Computed values

- orthorhombic Bi2MoO5 (Pca2_1, No. 29): r2SCAN+rVV10 crystallographic density Dx 8.40 g/cm³, decomposition energy ΔEd (compound minus competing phases) 70 meV per atom, energy of cohesion 4.82 eV/atom, total density of states (TDOS) at EF 0.14 per eV per atom
- trigonal La13Gd3O23 (P3m1, No. 156): DFT (r2SCAN) crystallographic density Dx 6.85 g/cm³, decomposition energy ΔEd (compound minus competing phases) 32 meV per atom, energy of cohesion 6.89 eV/atom
- dhcp Co: DFT (r2SCAN) crystallographic density Dx 9.16 g/cm³, decomposition energy ΔEd (compound minus competing phases) 23 meV per atom, energy of cohesion 4.71 eV/atom, total density of states (TDOS) at EF 0.63 per eV per atom; vs experimental value: Co (hcp, P63/mmc): cohesive energy = 102 kcal/mol (heat of sublimation); Co (α, hcp, P63/mmc): density = 8.9 g/cm³ (293 K)
- monoclinic CuMgCoO3 (P2_1/c, No. 14): r2SCAN+U crystallographic density Dx 5.61 g/cm³, decomposition energy ΔEd (compound minus competing phases) 62 meV per atom
- trigonal ZrSe4 (P-3m1, No. 164): r2SCAN+rVV10 crystallographic density Dx 4.91 g/cm³, decomposition energy ΔEd (compound minus competing phases) 303 meV per atom, energy of cohesion 4.05 eV/atom, total density of states (TDOS) at EF 0.45 per eV per atom
- triclinic NaReSiO6 (P-1, No. 2): r2SCAN+rVV10 crystallographic density Dx 4.26 g/cm³, decomposition energy ΔEd (compound minus competing phases) 41 meV per atom, energy of cohesion 5.76 eV/atom
- triclinic Cs4Pb4B4Se13 (P1, No. 1), nonmagnetic calculation: r2SCAN+rVV10 crystallographic density Dx 5.00 g/cm³, energy of cohesion 3.71 eV/atom
- monoclinic WGa (C2/m, No. 12): DFT (r2SCAN) crystallographic density Dx 11.53 g/cm³, decomposition energy ΔEd (compound minus competing phases) 86 meV per atom, energy of cohesion 5.37 eV/atom, total density of states (TDOS) at EF 0.19 per eV per atom